formula	space group	method	volume [Å³ per atom]
orthorhombic Cu2ZnSiSe4	Pnma	r²SCAN+rVV10	21.2